formula & symmetry & system & method & remark & result \\
\hline
YSbTe & P4/nmm, No. 129 & - & r2SCAN+rVV10 & - & volume per atom 28 Å^3/atom \\
WFeSi & F-43m, No. 216 & (331) surface plane, NM calculation & r²SCAN & may be polar & E_surf 3.3 J m-2 \\
K5La3As2S2 & P-3m1 & - & r2SCAN+rVV10 & - & calculated density 2.74 g/cm³; formation energy ΔEcp relative to the most competing phases 22 meV atom⁻¹; E_coh 3.80 eV per atom; density of states at the Fermi level 0.35 per eV per atom \\
As2TeS2 & Pnn2 & - & r²SCAN & - & net magnetic moment μ 0.0 Bohr magnetons per atom \\
Ga3PTe3 & Cc, No. 9 & - & r²SCAN & - & computed min. direct gap 1.02 eV \\
Li3Pd2CuH9 & P-3m1, No. 164 & - & linear response in PBEsol & - & λe-ph 0.62 \\
PF3·2HF & P1, No. 1 & - & r2SCAN+rVV10 & - & calculated density 2.16 g/cm³; formation energy ΔEcp relative to the most competing phases 70 meV atom⁻¹; E_coh 3.66 eV per atom \\
LiTlGaSbO6 & R3 & - & HSE & - & computed E_gap 2.6 eV \\
K2NaAgAl4S8 & P2_12_12_1, No. 19 & - & r2SCAN+rVV10 & - & shear modulus 19 GPa; elastic modulus 50 GPa \\
HgHfF6 & R-3, No. 148 & - & DD-r2SCANH with spin-orbit coupling & - & difference between the lowest direct and fundamental band gaps (E_dir − Eg) in DD-r2SCANH 0.62 eV \\
Nb3O5F4 & C2/m, No. 12 & - & r2SCAN+rVV10, from the Fermi surface & - & direction-averaged plasma frequency 2.96 eV \\
Mg3ZnO4 & Pm-3m, No. 221 & temperature: 300, grain: 20 & Boltzmann equation in r2SCAN & - & average lattice thermal conductivity at 300 K from the Boltzmann transport equation with r2SCAN 23.26 W m-1 K-1; smallest eigenvalue of the κL tensor at 300 K (r2SCAN-BTE) 23.26 W m-1 K-1; κph anisotropy ratio (max/min, 300 K, r2SCAN-BTE) 1.00; average phonon linewidth-to-frequency ratio at 300 K from the Boltzmann transport equation with r2SCAN 1.52 %; off-diagonal fraction κOD/κL at 300 K (BTE, r2SCAN) 2.69 %; direction-averaged κL (r2SCAN, 300 K, 20 nm grains) 7.2 W m-1 K-1 \\
Ag2Mo3Te6 & P-31m, No. 162 & - & r2SCAN+rVV10 & - & E_f -0.1 eV per atom \\
Mg3Ti5N8 & R-3m & - & r²SCAN & - & shear modulus 190 GPa; elastic modulus 451 GPa \\
Sc4Mg9N3 & R-3m, No. 166 & - & r²SCAN & - & E_f -0.8 eV per atom \\
HgZnS2 & I-42d, No. 122 & - & r2SCANh & - & E_f -0.6 eV per atom \\
Mg3GaAlTe4 & I-4m2, No. 119 & - & an independent-particle absorption spectrum (r2SCAN+rVV10, shifted to HSE06's gap) & - & computed offset of the absorption edge above Eg 0.77 eV; double refraction for 589 nm light 0.013; real refractive index (589 nm) 2.80 \\
Ca4CdSi7 & P-6m2, No. 187 & - & r²SCAN & - & calculated density 3.05 g/cm³; formation energy ΔEcp relative to the most competing phases 58 meV atom⁻¹; E_coh 3.88 eV per atom; density of states at the Fermi level 0.38 per eV per atom \\
CdZn2BeTe4 & P-4m2, No. 115 & carriers: both & HSE06 with spin-orbit coupling where it matters, over all directions & - & electron effective mass 0.15 m_0 \\
BaGe2Te5 & Fd-3m, No. 227 & - & r2SCAN+rVV10 & - & bulk modulus B0 24 GPa \\
NiAs-type PdTe & - & - & r²SCAN & - & shear modulus 20 GPa; elastic modulus 56 GPa \\
Ir2Si3S3 & R-3, No. 148 & temperature: 900, bands: hse06, carriers: holes, doping: 19 & strained cells' stresses (r2SCAN+rVV10) & - & longitudinal modulus used as AMSET input 278 GPa \\
Cs6ZnTl6Ge6 & R-3m & (01-12) surface & r²SCAN & - & E_surf 0.2 J m-2 \\
LiZr4S7 & P-3m1, No. 164 & - & r2SCAN+rVV10 & - & spin polarization of the current (negative for minority spin) 0.00 %; RMS Fermi velocity vF,rms 4.24 10⁵ m/s; smallest principal value of the plasma frequency tensor 0.15 eV; ρ0λ 25.4 10⁻¹⁶ Ω m²; best-axis ρλ product 16.9 10⁻¹⁶ Ω m²; Drude plasma frequency for E ∥ a 3.61 eV \\